DFT results

We ran HSE06 hybrid DFT on Zr3RuFe2 [P4/mmm] and found that its density of states within about 0.2 eV of the Fermi level is 0.456 states/eV per atom, its spin polarisation near the Fermi level is -14.20 % and its largest spin moment on one atom is 2.253 μB. When Ta2ReS5Se [No. 8] is calculated with rVV10, the density of states within about 0.2 eV of the Fermi level is 0.411 states/eV per atom, the shear modulus (Hill average) is 31.90 GPa, the Young's modulus (Hill average) is 80.04 GPa and the Poisson's ratio (Hill average) is 0.255. When BaSrPt(11-20) surface [No. 156] (d_slab = 11.0 Å) is calculated with HSE03, the density of states within about 0.2 eV of the Fermi level is 0.393 states/eV per atom. When the (100) surface of ZrNi2In5 [I4/mmm] (10.8 Å film) is calculated with HSE06 hybrid DFT, the density of states within about 0.2 eV of the Fermi level is 0.406 states/eV per atom. We ran HSE06 hybrid DFT on the (110) surface of NiAu4Cu5 [P4/mmm] (6.2 Å film) and found that its density of states within about 0.2 eV of the Fermi level is 0.280 states/eV per atom. When the (100) surface of Sc5GeSe5 [C2/m] (17.1 Å film) is calculated with HSE06 hybrid DFT, the density of states within about 0.2 eV of the Fermi level is 0.292 states/eV per atom. We ran HSE06 hybrid DFT on LaIr2Al3(110) surface [No. 63] (d_slab = 6.2 Å) and found that its density of states within about 0.2 eV of the Fermi level is 0.403 states/eV per atom. We ran HSE06 hybrid DFT on Sc2ZrO(100) surface [No. 65] (d_slab = 7.2 Å) and found that its density of states within about 0.2 eV of the Fermi level is 0.627 states/eV per atom.